We ran r2SCAN+rVV10 on the reaction Si-H* + SiMe3Cl → Si-Cl* + SiHMe3 (ligand's swap with surface hydrogen) on Si(100)-(2×1), with one H on each dimer atom (1.18 nm² cell) (remark: the saddle covers only part of the step) and found that its ZPE contribution to the surface reaction barrier Ea, referenced to the adsorbed reactant is -0.02 eV and its ΔZPE of the transition state relative to the separated reactants is 0.00 eV.
We ran r2SCAN+rVV10 on the reaction O-SiH(NMe2)2* + H2O2 → O-Si(NMe2)2(OH)* + H2O (oxidant's insertion; following O-H* + SiH(NMe2)3 → O-SiH(NMe2)2* + HNMe2; the grafted Si is bonded to one O of the surface) on α-cristobalite SiO2(101) with single silanols (one OH per surface Si) at 4.9 per nm² (cell cross-section 1.63 nm² parallel to the surface) and found that its ZPE contribution to the surface reaction barrier Ea, referenced to the adsorbed reactant is -0.10 eV, its ΔZPE of the transition state relative to the separated reactants is -0.03 eV, its zero-point vibrational energy (ZPVE) correction to the adsorption energy of the reactant before it reacts is 0.07 eV and its ZPE correction to the reaction energy, separated reactants → separated products is 0.02 eV.
When the etch step (*Ge)(*GeF)(*Si)SiF + HF(g) → (*GeF)(*Si)SiF2 + *GeH (HF breaking the Si-Ge back bond) on F-terminated Si0.5Ge0.5(100)-(2×1) with one F per dimer atom (reacting Si initially bonded to F (1.59 Å), Si (2.35 Å), Ge (2.39 Å) and Ge (2.47 Å), breaking the 2.39 Å bond, cell area 1.22 nm²) is calculated with r2SCAN+rVV10 (remark: one random arrangement of the alloy), the zero-point contribution to the activation barrier measured from the adsorbed reactant is -0.10 eV, the ZPE(TS) − ZPE(separated reactants) is -0.03 eV, the zero-point vibrational energy (ZPVE) correction to the pre-reaction adsorption energy is 0.07 eV and the change in zero-point energy from the separated reactants to the product is 0.01 eV.